Simulation summary

| crystal | system | theory | Q$_{Bader}$(Mo), q = +1 [e] | Q$_{Bader}$(Mo), q = 0 [e] | Q$_{Bader}$(Mo), q = -1 [e] |
|---|---|---|---|---|---|
| zincblende boron arsenide | Mo$_\text{B}$ | r2SCAN | 0.76 | 0.59 | 0.44 |